Simulation summary

cadmium hydroxychloride (Cd(OH)Cl) [R-3m]; HSE06+D3; theoretical energy band gap 0.00 eV